Computed values

crystal  space group  theory  result
ScInS3  Cmc21  r²SCAN+rVV10  shear modulus G 20 GPa; E 51 GPa
Ca2Ga2S5  P-3m1, trigonal  HSE06  computed Eg 1.8 eV